crystal & case & theory & remark & result \\
\hline
(101) surface of α-cristobalite SiO₂ with 4.9 Q³ silanols/nm² & band of the O-H stretch of OH bonded to Si (one mode per cell) at the reacting site after the step O-H* + RuCpEt(CO)2 → O-Ru(C5H5)(CO)2* + C2H6, slab model with a cell area of 1.6 nm² & DFT (PBEsol) & the product may have lower forms & average bond length for the stretching mode 0.974 Å \\
Si₀.₅Ge₀.₅(100) in which the dimer Si carries OH and the dimer Ge carries H, alternating sides along the row & band of the O-H stretch of OH bonded to Si (3 modes per cell) at the reacting site before the step O-H* + MoO2Cl2 → O-MoO2Cl* + HCl, slab model with a cell area of 1.2 nm² & r2SCAN+rVV10 & one random arrangement of the alloy & average bond length for the stretching mode 0.962 Å; axial component of the bond's Cartesian interatomic force constant 49.6 eV/Å² \\
(0001) face of beta-Si₃N₄ carrying 6.0 NH₂ sites and 6.0 NH sites per nm² & band of the antisymmetric N-H stretch of weakly hydrogen-bonded NH2 bonded to Si (one mode per cell) at the reacting site after the step N-H* + Hf(NEtMe)4 → N-Hf(NEtMe)3* + HNEtMe, slab model with a cell area of 1.5 nm² & r2SCAN+rVV10 & the product may have lower forms & average bond length for the stretching mode 1.011 Å; axial component of the bond's Cartesian interatomic force constant 41.8 eV/Å²; length of the H···N hydrogen bond 2.34 Å \\
otherwise H-terminated Si(111) & band of the Si-H stretch of SiH bonded to three Si (one mode per cell) at the reacting site after the step BH3(g) → BH2* + H* (at two neighbouring top atoms (bare Si and bare Si)), slab model with a cell area of 1.2 nm² & r2SCAN+rVV10 & the product may have lower forms & average bond length for the stretching mode 1.494 Å; axial component of the bond's Cartesian interatomic force constant 15.9 eV/Å² \\
aminated monoclinic HfO2(001), with 3.8 bridging NH2 and 3.8 bridging OH per nm² & band of the Mo-Cl stretch of Cl bonded to Mo (mixed with the skeletal bend at Hf bonded to N and six O; one mode per cell) at the reacting site after the step N-H* + MoO2Cl2 → N-MoO2Cl* + HCl, 1.1 nm² cell & rev-vdW-DF2 & the product may have lower forms & average bond length for the stretching mode 2.359 Å \\
hydroxylated α-Al₂O₃(0001) with a bridging OH density of 15.3 nm⁻² & band of the Al-O stretch of OH bonded to two Al (one mode per cell) at the reacting site after the step O-HfCl3* + H2O → O-HfCl2(OH)* + HCl (earlier: HfCl4 binds at O-H and loses Cl as HCl), slab model with a cell area of 1.4 nm² & rev-vdW-DF2 & the product may have lower forms & average bond length for the stretching mode 1.811 Å \\
clean (111) surface of iridium & band of the antisymmetric Ru-C stretch of CH bonded to two C and Ru (mixed with the skeletal bend at CH bonded to two C and Ru; 2 modes per cell) at the reacting site after the step RuCp2 → Ru(C5H5)* + C5H5*, slab model with a cell area of 1.0 nm² & rev-vdW-DF2 & the product may have lower forms & average bond length for the stretching mode 2.242 Å \\
clean (110) surface of tungsten & band of the antisymmetric C-H stretch of CH3 bonded to C (the lower in wavenumber of 2 such; 2 modes per cell) at the reacting site after the step Ru(dmbd)(CO)3 → Ru(dmbd)(CO)2* + CO* (dmbd = 2,3-dimethylbutadiene), slab model with a cell area of 1.1 nm² & rev-vdW-DF2 & the product may have lower forms & average bond length for the stretching mode 1.104 Å \\
amorphous InGaZnO4 with 6.9 OH per nm² & band of the Ga-O stretch of OH bonded to Ga (the higher in wavenumber of 2 such; one mode per cell) at the reacting site before the step O-H* + HfCl4 → O-HfCl3* + HCl, 1.2 nm² cell & DFT (PBEsol) & one small patch, and a learned potential made the glass & average bond length for the stretching mode 1.785 Å \\
Ge(100)-2×1 saturated with one SH and one H per dimer (SH groups aligned on one side of the row) & band of the Ge-S stretch of SH bonded to Ge (one mode per cell) at the reacting site after the step S-H* + MoO2Cl2 → S-MoO2Cl* + HCl, slab model with a cell area of 1.3 nm² & rev-vdW-DF2 & the product may have lower forms & average bond length for the stretching mode 2.255 Å \\
Ru(0001), with a quarter layer of O in hcp hollows (2×2) & band of the antisymmetric Ru-C stretch of CH bonded to two C and Ru (mixed with the skeletal bend at CH bonded to two C and Ru; the higher in wavenumber of 2 such; one mode per cell) at the reacting site after the step RuCp2 → C10H9Ru* + H* (RuCp2 dissociates at a C-H bond of a ring), slab model with a cell area of 1.0 nm² & rev-vdW-DF2 & the product may have lower forms & average bond length for the stretching mode 2.176 Å \\